{"compound": "GaAl2", "space_group": "No. 164", "method": "PBEsol", "lowest zone-center optical phonon frequency (negative if imaginary) [cm⁻¹]": 71.84}
{"compound": "NbTaN2", "space_group": "No. 164", "method": "MACE-MPA-0 (machine-learned potential)", "lowest zone-center optical phonon frequency (negative if imaginary) [cm⁻¹]": 128.4}
{"compound": "SnPbSi6", "space_group": "No. 160", "method": "GFN1-xTB (tight binding)", "lowest zone-center optical phonon frequency (negative if imaginary) [cm⁻¹]": 28.29}
{"compound": "rutile TiO2", "space_group": "P42/mnm", "system": "+3% uniaxial strain along [001]", "method": "PBEsol", "lowest zone-center optical phonon frequency (negative if imaginary) [cm⁻¹]": -110.0, "direction-averaged optical dielectric constant": 8.178, "isotropically averaged refractive index n(λ → ∞)": 2.860, "experiment": "unstrained TiO2 (rutile, P42/mnm): electronic permittivity 7.37 (weighted mean over directions), refractive index 2.616 (at 589 nm, lower of two principal indices)"}
{"compound": "BaSr2MgSn2O8", "space_group": "No. 164", "method": "PBE", "lowest zone-center optical phonon frequency (negative if imaginary) [cm⁻¹]": -139.4}
{"compound": "Na2O", "space_group": "No. 224", "system": "on the lattice of Ag2O", "method": "PET-OMAD-S (machine-learned potential)", "lowest zone-center optical phonon frequency (negative if imaginary) [cm⁻¹]": -142.4}
{"compound": "SnSe2", "system": "nanosheet, -1.2% biaxial strain in its plane", "method": "SevenNet-l3i5 (machine-learned potential)", "lowest zone-center optical phonon frequency (negative if imaginary) [cm⁻¹]": 97.26}
{"compound": "ReSeTe", "system": "nanosheet, on the lattice of WSeTe", "method": "PBE", "lowest zone-center optical phonon frequency (negative if imaginary) [cm⁻¹]": 90.88}
{"compound": "ScGa2AlO6", "space_group": "No. 146", "method": "SevenNet-l3i5 (machine-learned potential)", "lowest zone-center optical phonon frequency (negative if imaginary) [cm⁻¹]": 157.7}
{"compound": "ScAl2N3", "space_group": "No. 156", "method": "PET-OMAD-S (machine-learned potential)", "lowest zone-center optical phonon frequency (negative if imaginary) [cm⁻¹]": 129.2}
{"compound": "WMoTe4", "system": "nanosheet, +1% biaxial strain in its plane", "method": "PBEsol", "lowest zone-center optical phonon frequency (negative if imaginary) [cm⁻¹]": 71.96}
{"compound": "trigonal Te", "space_group": "No. 152", "system": "at 3 GPa", "method": "vdW-DF-C09", "lowest zone-center optical phonon frequency (negative if imaginary) [cm⁻¹]": 67.08}